Computed values

We ran full matrix elements in PBEsol, on HSE06's bands on LN-type ZnSnO3 and found that its electron mobility calculated with full electron–phonon matrix elements is 250 cm² V⁻¹ s⁻¹.

When Ba1 Ca1 Sn1 (space group Pnma) is calculated with HSE06, the theoretical band gap is 0.63 eV.